compound	space group	case	method	m_e* [mₑ]	experiment
cubic PbZrO₃	-	-	DFT (PBE)	0.28	-
bixbyite In₂O₃	Ia3̄	-3% biaxial strain in the (001) plane	DFT (PBEsol)	0.18	unstrained In2O3 (Ia-3): electron mass = 0.3 m_e (crystalline)
monoclinic ordered Sn₀.₂₅Ge₀.₇₅O₂	P2	+1% uniaxial strain along [001]	optB88-vdW	0.16	-
orthorhombic AlBAs₂	I2₁2₁2₁	-1% uniaxial strain along [001]	LAK	0.38	-